{"compound": "HfNi11P", "space_group": "No. 12", "system": "neutral Ni vacancy defect (next to 1 Hf, 12 Ni and 1 P), supercell size: 26 atoms", "method": "DFT-r2SCAN", "density of states within about 0.4 eV of the Fermi level [states/eV per atom]": 1.291}
{"compound": "Ta8Zn", "space_group": "I4/mmm", "system": "(110) surface, 13.6 Å film", "method": "vdW-DF2", "remark": "doubtful: it includes the strain energy of another functional's geometry", "surface energy [J/m2]": 2.11}
{"compound": "TaRe3S4Te4", "space_group": "No. 160", "system": "Sb substituting for Ta, 1 out of 4", "method": "DFT-HSE06", "density of states within about 0.4 eV of the Fermi level [states/eV per atom]": 0.299}
{"compound": "SrScP", "space_group": "No. 129", "system": "(1 0 0) slab, 4.2 Å thick", "method": "HSE03", "remark": "doubtful: it includes the strain energy of another functional's geometry", "surface energy [J/m2]": 0.72}
{"compound": "CsK2HSe2O8", "space_group": "No. 8", "method": "DFT-r2SCAN", "volume [Å³/atom]": 17.1}
{"compound": "Ti3WRu4", "space_group": "No. 166", "system": "(11-20) slab, 4.3 Å thick", "method": "DFT-HSE06", "calculated band gap [eV]": 0.00}
{"compound": "Ba2MgAu6Al", "system": "(11-20) film, about 10 Å thick (on the ordered crystal's own axes), with Pt for the outermost Au", "method": "DFT-HSE06", "work function [eV]": 3.56}
{"compound": "Pt3ZnSb2", "space_group": "No. 63", "method": "vdW-DF2", "formation energy [eV/atom]": -0.38}
{"compound": "FeRhPdZn", "space_group": "No. 216", "system": "(1 1 0) slab, 4.2 Å thick", "method": "DFT-r2SCAN", "density of states within about 0.2 eV of the Fermi level [states/eV per atom]": 0.524, "spin polarisation near the Fermi level [%]": -42.85, "largest spin moment on one atom [μB]": 3.499}
{"compound": "SrWO4", "space_group": "No. 36", "system": "(1 1 0) slab, 11.2 Å thick", "method": "optB88-vdW", "remark": "doubtful: it includes the strain energy of another functional's geometry", "surface energy [J/m2]": 0.83}
{"compound": "Ta5CdS12", "space_group": "P-62m", "system": "close pair", "method": "MACE-MPA-0 (machine-learned potential)", "remark": "doubtful: it includes the strain energy of another functional's geometry", "interaction energy of the pair (negative for attraction) [eV]": 1.597}
{"compound": "CaMg2P2O8", "space_group": "No. 147", "system": "(10-11) slab, 3.8 Å thick", "method": "BEEF-vdW", "remark": "doubtful: it includes the strain energy of another functional's geometry", "surface energy [J/m2]": 0.58}
{"compound": "CaAl2Se4", "space_group": "No. 66", "system": "neutral Al-on-Se antisite (site 2 of 2), supercell size: 28 atoms", "method": "DFT-HSE06", "calculated widest gap near the Fermi level [eV]": 1.292, "calculated gap between filled and empty levels [eV]": 1.249, "net spin moment of the cell [μB]": 1, "largest spin moment on one atom [μB]": 0.212}
{"compound": "Al6As5Sb", "space_group": "No. 6", "system": "neutral As vacancy defect (site 2 of 5), supercell size: 24 atoms", "method": "r2SCAN+D3(BJ)", "remark": "doubtful", "net spin moment of the cell [μB]": 0.096, "largest spin moment on one atom [μB]": 0.011}
{"compound": "BaSi2", "space_group": "P6/mmm", "system": "Au substituting for Si, 12.5% Au", "method": "DFT-HSE06", "density of states within about 0.4 eV of the Fermi level [states/eV per atom]": 0.338}
{"compound": "InSnI3", "space_group": "No. 12", "method": "DFT-PBEsol", "formation energy [eV/atom]": -0.65}